DFT results

r2SCAN meta-GGA run on Cu3PSe4 in P-43m finished: electrons per atom (filled shells, Cu 3d) = 9.7, band centre from the Fermi level (filled shells, Cu 3d) = -2.35 eV, electrons per atom (filled shells, P 3p) = 2.9, electrons per atom (filled shells, Se 4p) = 4.6, band centre from the Fermi level (filled shells, Se 4p) = -3.98 eV
r2SCAN meta-GGA run on BaLaB12 in P4/mmm finished: electrons per atom (filled shells, Ba 5p) = 5.9, band centre from the Fermi level (filled shells, Ba 5p) = -13.08 eV, electrons per atom (filled shells, La 5d) = 1.6, band centre from the Fermi level (filled shells, La 5d) = -4.60 eV, electrons per atom (filled shells, La 4f) = 0.2, band centre from the Fermi level (filled shells, La 4f) = -2.91 eV
r2SCAN meta-GGA run on Bi6O7Cl3F in Pnma finished: electrons per atom (filled shells, Bi 6s) = 1.8, band centre from the valence band top (filled shells, Bi 6s) = -8.07 eV, electrons per atom (filled shells, Bi 6p) = 1.3, band centre from the valence band top (filled shells, Bi 6p) = -3.30 eV, electrons per atom (filled shells, O 2p) = 5.0, band centre from the valence band top (filled shells, O 2p) = -2.30 eV
r2SCAN meta-GGA run on Na2CdHfO4 in P2/m finished: electrons per atom (filled shells, Cd 4d) = 9.9, band centre from the valence band top (filled shells, Cd 4d) = -6.72 eV, electrons per atom (filled shells, Hf 5d) = 1.8, band centre from the valence band top (filled shells, Hf 5d) = -3.52 eV, electrons per atom (filled shells, O 2p) = 5.2, band centre from the valence band top (filled shells, O 2p) = -2.30 eV
r2SCAN meta-GGA run on Ba5Si3 in P4/ncc finished: electrons per atom (filled shells, Ba 5p) = 6.0, band centre from the Fermi level (filled shells, Ba 5p) = -14.11 eV, electrons per atom (filled shells, Si 3p) = 4.1, band centre from the Fermi level (filled shells, Si 3p) = -1.30 eV
r2SCAN+rVV10 run on C12H21NO2 in Cc finished: electrons per atom (filled shells, C 2p) = 2.9, band centre from the valence band top (filled shells, C 2p) = -3.80 eV, electrons per atom (filled shells, H 1s) = 0.7, band centre from the valence band top (filled shells, H 1s) = -4.39 eV, electrons per atom (filled shells, O 2p) = 4.8, band centre from the valence band top (filled shells, O 2p) = -3.23 eV
r2SCAN meta-GGA run on Ca2MgAg3Al4 in P-4m2 finished: electrons per atom (filled shells, Ag 4d) = 9.8, band centre from the Fermi level (filled shells, Ag 4d) = -5.53 eV, electrons per atom (filled shells, Al 3p) = 2.8, band centre from the Fermi level (filled shells, Al 3p) = -2.34 eV
r2SCAN meta-GGA run on Hf3Ni2Pd2As4 in Pm finished: electrons per atom (filled shells, Hf 5d) = 3.1, band centre from the Fermi level (filled shells, Hf 5d) = -3.34 eV, electrons per atom (filled shells, Ni 3d) = 8.9, band centre from the Fermi level (filled shells, Ni 3d) = -2.12 eV, electrons per atom (filled shells, Pd 4d) = 9.2, band centre from the Fermi level (filled shells, Pd 4d) = -3.84 eV
r2SCAN meta-GGA run on K3GdTe2O9 in P63/mmc finished: electrons per atom (filled shells, Te 5s) = 0.7, band centre from the valence band top (filled shells, Te 5s) = -9.16 eV, electrons per atom (filled shells, Te 5p) = 1.3, band centre from the valence band top (filled shells, Te 5p) = -5.04 eV, electrons per atom (filled shells, O 2p) = 5.0, band centre from the valence band top (filled shells, O 2p) = -2.08 eV
r2SCAN meta-GGA run on La2AlGe3 in Imm2 finished: electrons per atom (filled shells, La 5d) = 2.2, band centre from the Fermi level (filled shells, La 5d) = -2.35 eV, electrons per atom (filled shells, La 4f) = 0.2, band centre from the Fermi level (filled shells, La 4f) = -1.66 eV, electrons per atom (filled shells, Al 3p) = 2.0, band centre from the Fermi level (filled shells, Al 3p) = -3.43 eV
r2SCAN meta-GGA run on Fr4NaHg3F12 in Im-3m finished: electrons per atom (filled shells, Hg 5d) = 9.8, band centre from the Fermi level (filled shells, Hg 5d) = -4.58 eV, electrons per atom (filled shells, F 2p) = 5.7, band centre from the Fermi level (filled shells, F 2p) = -2.35 eV
r2SCAN meta-GGA run on LaIrB in Cmce finished: electrons per atom (filled shells, La 5d) = 2.0, band centre from the Fermi level (filled shells, La 5d) = -2.63 eV, electrons per atom (filled shells, La 4f) = 0.2, band centre from the Fermi level (filled shells, La 4f) = -2.08 eV, electrons per atom (filled shells, Ir 5d) = 7.8, band centre from the Fermi level (filled shells, Ir 5d) = -3.28 eV